zinc blende carborundum, hydrogen at an interstitial site next to a silicon vacancy (H(i)–V(Si)), 3C polytype, charge 0, spin 3/2, about C3v symmetry, nucleus: C with 4 Si at 1.88 to 1.90 Å, 2.91 Å from the atom with the most spin, mean of 3 alike; DD-PBE0 on HSE06 geometries (remark: a state with opposed spins is lower; not HSE06's ground state); isotropic ¹³C hyperfine coupling constant: 5.80 MHz; b(¹³C) (where A∥ = a + 2b): 1.71 MHz; Voronoi spin population of the atom: 0.045 electrons
carbon (C) (Fd-3m), fluorine on a lattice site (F(C)), charge +2, spin 1/2, about C3v symmetry, nucleus: C with 4 C at 1.53 to 1.55 Å, 2.53 Å from the atom with the most spin, mean of 3 alike, the higher in isotropic coupling's size of 2 such; hybrid DFT (HSE06); isotropic ¹³C hyperfine coupling constant: 10.2 MHz; b(¹³C) (where A∥ = a + 2b): 0.82 MHz; Voronoi spin population of the atom: 0.006 electrons; spin-up minus spin-down s occupation in the atom's PAW sphere: 0.001 electrons; p-projected spin magnetization within the atom's PAW sphere: 0.002 electrons